When intermetallic NbRu$_2$Al [P4/mmm, no. 123] is calculated with DFT-PBEsol, the lowest optical phonon at the zone centre (negative if imaginary) is 157.0 cm⁻¹.
We ran PET-OMat-S (machine-learned potential) on NbCo4Ge5 [P4/mmm] and found that its volume is 13.4 Å³ per atom.